DFT results

compound & system & theory & remark & ICOHP averaged over the bonds from added F to its Hf neighbours (2 bonded, one or more over 0.6 Å higher than the F) [eV] & mean ICOBI per F–Hf bond for added F coordinated to 2 Hf and lying more than 0.6 Å below at least one of them \\
\hline
restructured a-HfO2 with F after adsorption of 1.7 HF molecules per nm² & lateral cell area of 1.20 nm² & r2SCAN+rVV10 & a rebuilt layer, which a real surface needn't reach; from a provisional projection; one patch of a glass that a learned potential made & -4.03 & 0.41 \\